According to DFT-PBEsol, a V_O⁰ center (site 2 of 2) in trigonal Ti3Sr2BaO9 [P-3m1, no. 164] (30 atoms per supercell) (remark: doubtful: the moment doesn't fit the electron count, so bands are partly filled on this k-mesh) has a net spin moment of the cell of 0.567 μB and a largest spin moment on one atom of 0.070 μB. At the DFT-r2SCAN level, the trigonal VNb2TaN4 (11-20) surface [P3m1, no. 156] (slab thickness = 7.2 Å) (remark: doubtful) shows a work function of 4.1 eV.